Calculated properties

crystal; symmetry; system; expt.; method; calculated lowest direct band-gap energy E_dir [eV]
rhombohedral C2 Ga1 V1; R3m; in the AlVC2 lattice; -; PW91; 1.388
tetragonal Ga1 In1 O3; I4/mcm; pressurized to 7.5 GPa; Ga1 In1 O3 (β-Ga2O3 type, C2/m) at ambient pressure: band gap 3.3 eV (approximate); r2SCAN; 1.047